Within r2SCAN, Li4La3Pt4 (No. 71) is found to have a hyperbolic bandwidth of 0.00 eV, a chroma C* of 13, a lightness in CIE L*a*b* colour space of 68, an a* of 13, a b* value of 0.0 and a minimum principal-axis plasma energy ħω_p,min of 2.82 eV.
TaWSe (P4/nmm) was studied in r2SCAN, where its hyperbolic bandwidth equals 0.00 eV, its chroma C* equals 6, its lightness in CIE L*a*b* colour space equals 76, its a* equals 4, its b* value equals 5 and its minimum principal-axis plasma energy ħω_p,min equals 1.28 eV.
Within r2SCAN, Ni2Ir (No. 63) is found to have a hyperbolic bandwidth of 0.00 eV, a chroma C* of 1, a lightness in CIE L*a*b* colour space of 86, an a* of 0.00, a b* value of 1 and a minimum principal-axis plasma energy ħω_p,min of 3.38 eV.
V2H (No. 136) was studied in r2SCAN, where its hyperbolic bandwidth equals 0.00 eV, its chroma C* equals 3, its lightness in CIE L*a*b* colour space equals 78, its a* equals 3, its b* value equals -1 and its minimum principal-axis plasma energy ħω_p,min equals 4.88 eV.